[PBEsol+DMFT] Au2Ti (#139), Ge atom occupying an Au lattice site, 1 in 18: largest local d moment surviving at long times in the paramagnet = 0.654 μB, max. instantaneous d moment = 1.714 μB
[PBEsol+DMFT] zircon lutetium orthovanadate, H atom occupying an O lattice site, 1 in 24: largest local d moment surviving at long times in the paramagnet = 0.987 μB, max. instantaneous d moment = 1.649 μB
[PBEsol+DMFT] AuNi3Sr2Sb4 (#21), Si atom occupying a Sb lattice site (site 1 of 3), 1 in 12: largest local d moment surviving at long times in the paramagnet = 0.229 μB, max. instantaneous d moment = 0.977 μB
[PBEsol+DMFT] Ti2CrTe4, film, in (110) orientation,, about 7 Å thick (on the ordered crystal's own axes), with Se for the outermost Te: largest local d moment surviving at long times in the paramagnet = 4.108 μB, max. instantaneous d moment = 4.222 μB
[PBEsol+DMFT] cobalt(II) telluride (#129), two-dimensional structure, 2 layers: largest local d moment surviving at long times in the paramagnet = 0.258 μB, max. instantaneous d moment = 1.451 μB, quasi-particle mass in units of the bare band mass = 1.399
[PBEsol+DMFT] Ga5Fe (#140), Al atom occupying a Fe lattice site, 1 in 8: largest local d moment surviving at long times in the paramagnet = 0.746 μB, max. instantaneous d moment = 1.830 μB
[PBEsol+DMFT] RhYF6 (#148): largest local d moment surviving at long times in the paramagnet = 0.016 μB, max. instantaneous d moment = 0.781 μB
[PBEsol+DMFT] Co7Fe (#187): largest local d moment surviving at long times in the paramagnet = 1.611 μB, max. instantaneous d moment = 2.325 μB
[PBEsol+DMFT] NbI3Br (C2/m): largest local d moment surviving at long times in the paramagnet = 0.000 μB, max. instantaneous d moment = 1.633 μB
[PBEsol+DMFT] LaCoC (P42/mmc), neutral C vacancy, 24-atom cell: largest local d moment surviving at long times in the paramagnet = 1.122 μB, max. instantaneous d moment = 1.651 μB
[PBEsol+DMFT] AlB2-type magnesium diboride (#191), Mo atom occupying a Mg lattice site, 1 in 8: largest local d moment surviving at long times in the paramagnet = 0.417 μB, max. instantaneous d moment = 1.778 μB
[PBEsol+DMFT] (100)-oriented NbZr4N4 surface (#87), 3.5 Å film: largest local d moment surviving at long times in the paramagnet = 1.067 μB, max. instantaneous d moment = 1.977 μB
[PBEsol+DMFT] (10-10)-oriented ReB2-type ruthenium diboride surface, 7.5 Å film: largest local d moment surviving at long times in the paramagnet = 0.189 μB, max. instantaneous d moment = 1.528 μB, quasi-particle mass in units of the bare band mass = 1.172
[PBEsol+DMFT] RuCr4 (#87): largest local d moment surviving at long times in the paramagnet = 0.220 μB, max. instantaneous d moment = 1.966 μB, quasi-particle mass in units of the bare band mass = 1.281
[PBEsol+DMFT] (110)-oriented AlCoY2 surface (#123), 4.8 Å film: largest local d moment surviving at long times in the paramagnet = 0.458 μB, max. instantaneous d moment = 1.502 μB, quasi-particle mass in units of the bare band mass = 1.293
[PBEsol+DMFT] MnFeNi6 (P4/mmm), Co substituting for Ni (site 5 of 5), 8.33% Co: largest local d moment surviving at long times in the paramagnet = 3.369 μB, max. instantaneous d moment = 3.563 μB
[PBEsol+DMFT] triniobium octabromide (#164), two-dimensional structure, 2 layers: largest local d moment surviving at long times in the paramagnet = 0.286 μB, max. instantaneous d moment = 1.637 μB, quasi-particle mass in units of the bare band mass = 1.292
[PBEsol+DMFT] Fe3Ge (#221): largest local d moment surviving at long times in the paramagnet = 1.748 μB, max. instantaneous d moment = 2.309 μB
[PBEsol+DMFT] (001)-oriented Au3Ni4 surface (#139), 12.1 Å film: largest local d moment surviving at long times in the paramagnet = 0.447 μB, max. instantaneous d moment = 1.031 μB, quasi-particle mass in units of the bare band mass = 2.827
[PBEsol+DMFT] CuAu-type PtNi, Co atom occupying a Ni lattice site, 1 in 16: largest local d moment surviving at long times in the paramagnet = 1.295 μB, max. instantaneous d moment = 1.800 μB
[PBEsol+DMFT] (11-20)-oriented rubidium nickel tribromide surface (#194), 7.2 Å film (remark: not the ground state): largest local d moment surviving at long times in the paramagnet = 1.881 μB, max. instantaneous d moment = 1.913 μB
[PBEsol+DMFT] NiAs-type scandium monotelluride, Nb atom occupying a Sc lattice site, 1 in 24: largest local d moment surviving at long times in the paramagnet = 0.494 μB, max. instantaneous d moment = 1.857 μB
[PBEsol+DMFT] TiTa3C4, film, in (11-20) orientation,, about 8 Å thick ({110} on the underlying cubic axes): largest local d moment surviving at long times in the paramagnet = 0.107 μB, max. instantaneous d moment = 1.532 μB, quasi-particle mass in units of the bare band mass = 1.031
[PBEsol+DMFT] IrCo (I41/amd), (001) surface, 3.7 Å film: largest local d moment surviving at long times in the paramagnet = 0.807 μB, max. instantaneous d moment = 1.654 μB, quasi-particle mass in units of the bare band mass = 1.896